Computed values

Task: estimate the BEEF-vdW against the same structure result for B2 ZrPd [Pm-3m] (compare: structure).
Answer: BEEF-vdW excess energy over the more stable structure reported for the trial 48 meV/atom